Relaxed structures from a DFT study of the aqueous cleavage of the Si-Si bond of Si(SiH3)(OH)2-SiH3 (a cluster model of silicon) by HF with H3O⁺; 3 further explicit waters, its parts already together

They can include metastable forms and fragments. Learned potentials proposed many of the starting structures.

The reactants' complex (1 F, 18 H, 6 O and 3 Si atoms, charge +1, singlet), relaxed in B3LYP-D4 in a continuum of water:
28
pbc="F F F"
O -0.58 1.24 -1.008
Si -0.274 1.341 0.641
O 0.364 -0.153 1.013
Si -2.303 1.65 1.802
Si 1.414 2.926 1.061
F 2.657 -0.95 0.684
O -0.976 -2.821 -1.529
O 0.184 -0.781 -2.499
O 2.679 -1.124 -2.064
O -1.299 -2.211 1.144
H -1.017 1.971 -1.475
H -0.253 -0.939 1.1
H -2.987 2.872 1.303
H -3.187 0.473 1.587
H -2.037 1.802 3.256
H 2.657 2.549 0.338
H 0.959 4.259 0.586
H 1.694 3 2.518
H 1.729 -0.62 0.837
H -1.163 -2.655 -0.573
H -0.304 -1.613 -2.117
H -1.836 -3 -1.94
H -0.112 0.014 -1.958
H 1.196 -0.903 -2.342
H 2.799 -1.049 -1.093
H 3.229 -0.423 -2.449
H -1.04 -2.91 1.767
H -2.194 -1.944 1.413

An intermediate (1 F, 18 H, 6 O and 3 Si atoms, charge +1, singlet), relaxed in B3LYP-D4 in a continuum of water:
28
pbc="F F F"
O -1.232 0.728 0.454
Si -0.091 -0.108 1.41
O 1.281 0.626 0.096
Si 1.006 1.07 3.126
Si 0.484 -2.287 0.734
F -1.296 -0.684 2.501
O 1.261 3.278 -0.021
O -2.589 -2.152 -2.16
O 1.121 -0.199 -2.528
O -1.422 0.124 -2.041
H -1.375 0.4 -1.057
H 1.295 1.627 0.042
H 0.057 2.04 3.74
H 2.221 1.814 2.701
H 1.406 0.105 4.187
H 1.026 -3.04 1.898
H 1.485 -2.352 -0.363
H -0.747 -2.994 0.278
H 1.271 0.305 -0.84
H 1.88 3.683 0.607
H -2.125 0.72 0.838
H 0.39 3.618 0.24
H -2.343 -2.698 -1.394
H -3.557 -2.083 -2.12
H 1.422 -1.103 -2.717
H 1.54 0.368 -3.196
H -1.903 -0.784 -2.083
H -0.465 -0.021 -2.332
